Simulation summary

We ran HSEsol on wurtzite AlN (P63mc) and found that its computed E_gap is 5.44 eV. Experimentally, AlN (P63mc) has a band gap of 6.28 eV (hexagonal, 0 K). We ran DFT (PBE) on Mg3SeTe2 (P3m1) and found that its average volume per atom is 31.8 A^3/atom.